monoclinic HfO₂ [No. 14], Mo_Hf center, net spin 1 μB at charge +1 and 2 μB at charge 0 / HISS (remark: the host also self-traps holes; such values missed their lab check) / vertical PL energy, valence band hole captured by the defect at q = 0: 1.81 eV / vertical valence-band-to-defect transition energy, initial charge +1: 4.01 eV